First-principles data

SrCaGaTaO6 (I-4)
functional: GGA-PBEsol
formation energy: -2.87 eV per atom

InGaPAs (Pmm2)
functional: GGA-PBEsol
volume: 24.0 Å³ per atom